Simulation summary

r2SCAN run on YBi2InO6 in P21/c finished: r2SCAN gap without the coupling = 3.35 eV
r2SCAN+rVV10 run on monoclinic IrSe4Ti in No. 12 finished: interband ε2 (0.5 eV) = 8.4, interband ε2 (0.75 eV) = 21, interband ε2 (1 eV) = 9.2, interband ε2 (1.25 eV) = 17, interband ε2 (1.5 eV) = 10, interband ε2 (2 eV) = 13
r2SCAN run on rhombohedral CaO3Pt in No. 148 finished: electron density of states mass = 13 m_e, effective density of conduction states at 300 K = 1.2e+21 per cm³, distance to the next conduction band = 0.09 eV, hole mass = 4.2 m_e, hole density of states mass = 12 m_e, effective density of valence states at 300 K = 1.1e+21 per cm³
r2SCAN+U run on triclinic Tl2Mn(H2P2O7)2·2H2O in No. 2 finished: mean electron effective mass = 1.20 m_e
r2SCAN run on orthorhombic AlCaMg in No. 59 finished: reflectance (450 nm) = 52 %, reflectance (550 nm) = 68 %, reflectance (633 nm) = 75 %, reflectance (650 nm) = 75 %
r2SCAN run on tetragonal Bi2ClInO4 in No. 123 finished: field gradient Vzz (Bi) = -29.1 ×10²¹ V/m², field gradient's asymmetry (Bi) = 0.00, quadrupole coupling size (Bi) = 297 MHz, highest NQR line (Bi) = 49.5 MHz, field gradient Vzz (In) = -0.71 ×10²¹ V/m², field gradient's asymmetry (In) = 0.00
r2SCAN run on hexagonal InPt2Y in No. 194 finished: states at the Fermi level = 0.56 per eV per atom
r2SCAN run on orthorhombic Al10Ru2Sc in No. 63 finished: theoretical band gap = 0.0 eV